DFT results

Crystal, System, Method, Remark, Result
H-terminated Si(100)-(2×1) (one H per dimer atom), "etch step (*Si)2(*SiH)Si• + CH2F2(g) → (*Si)2(*SiH)SiF + CH2F(g) (the dangling bond taking F from CH2F2), simulation cell of 1.18 nm²", r2SCAN+rVV10, "its k-points omit Γ, so the gap may be too wide", "E_HOMO (slab, before reaction, vs. vacuum) -5.10 eV; lowest unoccupied level of the slab relative to the vacuum level before reaction -3.97 eV; slab HOMO energy vs. vacuum after reaction, with any gas-phase product removed -5.44 eV"
amorphous SiO2 with 1.4 free OH per nm², "etch step (*O)2Si(OH)2 + H2O(g) → (*O)Si(OH)3 + *OH (H2O breaking the Si-O back bond; once the site has reacted with 1 H2O), at the Si that starts bonded to O at 1.61, O at 1.63, O at 1.63 and O at 1.64 Å, whose 1.61 Å bond breaks, 1.45 nm² cell", r2SCAN+rVV10, "one patch of a glass that a learned potential made; one site of one small amorphous model; the surface is metastable, as it has a lower form", "E_HOMO (slab, before reaction, vs. vacuum) -7.82 eV; lowest unoccupied level of the slab relative to the vacuum level before reaction -1.82 eV; change Δp in the outward component of the cell's electric dipole moment from the starting surface to the final state with products adsorbed -0.20 e Å"
β-Si3N4(0001) with 6.0 NH2 and 6.0 NH per nm², "reaction N-H* + N-Al(NH2)2* → (N)2Al(NH2)* + NH3 (condensation; following N-H* + AlMe3 → N-AlMe2* + CH4 and then N-AlMe2* + NH3 → N-AlMe(NH2)* + CH4 and then N-AlMe(NH2)* + NH3 → N-Al(NH2)2* + CH4; the grafted Al is bonded to one N and two NH2 of the surface), 1.50 nm² cell", r2SCAN+rVV10, -, slab HOMO energy vs. vacuum after reaction (any gas-phase product removed) -4.17 eV; slab LUMO energy relative to vacuum after the reaction step (any gaseous product removed) -0.74 eV; change in outward dipole moment per cell from the pre-reaction to the post-reaction surface (any gaseous product removed) 0.21 e Å